First-principles data

At the r2SCAN+rVV10 level, C16H14INO in P21 shows an average volume per atom of 10.7 Å³/atom. According to r2SCAN, BaPt2SbSn in P21/m, no. 11 has an absorptive part of the interband relative permittivity at 3 eV of 7.0 and an absorptive part of the interband relative permittivity at 5 eV of 7.9.